Within TASK, an O vacancy with added NH near the interface of SiO2 on Si(001) (model 2) (d_int = 0.2 Å (in a-SiO2, from interface #1)) (remark: one site in one model; one charge is only metastable; the passivant doesn't stay bonded at the defect; the same calculation in HSE06 missed its lab check) is found to have a transition level above valence band of Si (0/-1) of 2.71 eV, a transition level above valence band of Si (0/-2) of 1.90 eV and a transition level above valence band of Si (-1/-2) of 1.09 eV.
an O vacancy with 2 H atoms added near the interface between HfO2 and Si(001) (d = 1.1 Å from interface 1 (upper Si(001)/a-HfO2 interface) into amorphous HfO2) was studied in hybrid DFT (HSE06) (remark: one site in one model; one charge is only metastable; this method missed its lab check), where its transition level above valence band of Si (+2/+1) equals 1.79 eV.